According to PBEsol+D3(BJ), substitutional cadmium on the indium site in InCuMgTe₃ [Cm, monoclinic] (substituted fraction x = 1/6) (remark: doubtful: it includes the strain energy of another functional's geometry) has a substitution energy of 0.3 eV.
At the HSE06 level, Mg₂SrH₆(112̄0) surface [P3̄1m, trigonal] (10.2 Å thick film) (remark: doubtful: the cells may differ in a second way, such as a distortion that only some of them made, so their differences needn't come from the stated change) shows a computed band gap of 4.0 eV.
At the GGA-PBEsol level, the (001) surface of V3Mo [Cmcm] (4.3 Å film) shows a work function of 4.7 eV.
At the r2SCAN+SOC level, a neutral gold self-interstitial in Au₂Sr₂Ge₃ [P2₁/m, monoclinic] (calculated in a cell of 28 atoms) shows a density of states within about 0.4 eV of the Fermi level of 0.313 states/eV per atom.
At the GGA-PBEsol level, the (100) surface of SrMnNiGe2 [I-4m2] (8.3 Å film) shows a density of states within about 0.2 eV of the Fermi level of 0.567 states/eV per atom, a spin polarisation near the Fermi level of -1.62 % and a largest spin moment on one atom of 3.274 μB.
At the LDA level, a neutral rhodium self-interstitial in RhIrBaO₆ [P312, trigonal] (27 atoms per supercell, pure elements as reference) (remark: doubtful: it includes the strain energy of another functional's geometry) shows a formation energy of -1.3 eV.
At the HSE06 level, AlTiZrSc [P4/nmm, tetragonal] (remark: doubtful: it includes the strain energy of another functional's geometry) shows a formation energy of -0.2 eV/atom.
At the HSE06 level, a (010) film of AlAg₂F₅ (~14 Å thick, indexed on the ordered crystal's axes, outermost F replaced by Br) shows a computed smallest direct gap of 1.821 eV.
At the LDA level, Nb substituting for Sn (site 2 of 2) in SnSiGe2 [Pmc21] (1 in 8) shows a computed gap between filled and empty levels of 0.000 eV.
According to GGA-PBEsol, the neutral calcium vacancy in Cu₄Pd₂Ca₂P₅ [I4/mmm, tetragonal] (26 atoms per supercell, pure elements as reference) has a formation energy of 3.2 eV.
According to PET-MAD-S 1.6 (machine-learned potential), HfScTe₄ [P2/m, monoclinic] (remark: doubtful: it includes the strain energy of another functional's geometry) has a formation energy of -1.0 eV/atom.
At the r²SCAN level, trigonal ZrLi₂F₆(112̄0) surface (10.0 Å thick film) shows an electron affinity of 2.2 eV.